Simulation summary

r2SCAN+rVV10 gives Bi4SeS5 [C2/m] a distance to the next valence band of 0.19 eV. r2SCAN gives Sc8CP3Se4 [R-3m, #166] a mean Bader basin volume (Sc) of 10.7 Å³, a mean Bader basin volume (C) of 20.5 Å³, a mean Bader basin volume (P) of 26.7 Å³ and a mean Bader basin volume (Se) of 28.6 Å³. r2SCAN predicts that Ti2Te2S [P21/m] (remark: metallic, and in good metals electrons carry most of the heat) has a bulk over shear modulus of 1.68, a longitudinal sound speed of 3.91 km/s, a transverse sound speed of 2.25 km/s, a mean sound speed of 2.50 km/s, a Debye temperature of 260 K and a minimum lattice thermal conductivity of 0.57 W/(m K). r2SCAN gives Au2Pd3Sb2 [C2/m, #12] a resistivity times mean free path along worst axis of 36.8 ×10⁻¹⁶ Ω m². HSE06 gives SrB2Br8 [C2/c] a theoretical band gap of 5.53 eV. HSE06 predicts that AcO2H2Cl [P2_1/m, #11] has a theoretical band gap of 6.39 eV. r2SCAN predicts that YIn(PO4)2 [I-4m2] has an energy above hull of 28 meV/atom, a cohesive energy of 5.75 eV/atom and a density of 4.73 g/cm³. HSE06 predicts that TlCsSiSeS2 [C2/m, #12] has a theoretical least direct gap of 3.37 eV, a theoretical band gap with spin-orbit coupling of 3.04 eV and a theoretical least direct gap with spin-orbit coupling of 3.20 eV. r2SCAN+rVV10 gives Li12Cs2Te7 [P-3, #147] a theoretical band gap of 2.92 eV. r2SCAN+rVV10 gives C15H15AsMoO3Si [P-1, #2] a nearest neighbours (H–C) of 1.08 Å, a nearest neighbours (C–O) of 1.16 Å, a nearest neighbours (C–C) of 1.37 Å, a nearest neighbours (Si–C) of 1.86 Å, a nearest neighbours (C–As) of 1.88 Å and a nearest neighbours (Mo–C) of 1.93 Å. HSE06 predicts that LiSrFeF6 [P21/c] has a theoretical band gap of 5.38 eV. r2SCAN predicts that Hf2RuGa2 [P4/mbm] has a resistivity times mean free path along worst axis of 49.6 ×10⁻¹⁶ Ω m² and a spin polarisation of current of 47 %.